Computed values

Crystal & Space group & Case & Theory & Electron affinity (EA) [eV] \\
\hline
AcLaS$_{4}$(010) surface & #8 & 7.7 Å thin film & r2SCAN & 2.76 \\
ordered InP$_{0.8}$Sb$_{0.2}$ & - & (010) thin film, around 11 Å thick, {110} surface in the parent cubic setting & LDA & 4.48 \\